DFT results

| Formula | Case | Functional | Remark | Result |
|---|---|---|---|---|
| wurtzite GaN containing 16.7 at.% scandium relative to total cations | (0001)-oriented film at -3% biaxial strain, single Ga$_{40}$Sc$_{8}$N$_{48}$ special quasirandom structure | r2SCAN+rVV10 | - | unit-cell volume per cation site 22.64 Å^3; lattice constant ratio (c/a) 1.692; mean dimensionless internal parameter, u 0.3704; mean of the two in-plane normal stresses (positive in tension) -12.3 GPa |
| wurtzite AlN with Zr on 12.5% of the cation sites and compensating vacancies on 4.17% of the cation sites | stress-free, one quasi-random Al40Zr6N48 cell, lowest unconstrained path found for polarization reversal in 48 formula units | r2SCAN+rVV10 | - | volume per cation at the transition state 22.07 Å^3; axial ratio c/a of the saddle-point configuration 1.575; calculated band gap E$_{g}$ (at the transition state) 3.08 eV |
| t-ZrO$_{2}$:Mn (P42/nmc) with 3.12% Mn on the cation sublattice and 1.56% charge-compensating V_O on the O sublattice | fully relaxed, single Zr$_{31}$MnO$_{63}$ SQS | r2SCAN+rVV10 | - | unit-cell volume per cation site 33.51 Å^3; M$_{tot}$ per cell (spin only, FM start) 5 μB |
| Pca2₁ HfO$_{2}$ with 3.12% Ca on cation sites, compensated by vacancies on 1.56% of O sites | uniform switching with polar-spacer interchange, (111) film, ε$_{biax}$ = +1%, one quasirandom Hf$_{31}$CaO$_{63}$ cell | r2SCAN+rVV10 | another path to the same state is lower | volume per cation at the transition state 35.26 Å^3; calculated band gap E$_{g}$ (at the transition state) 4.26 eV |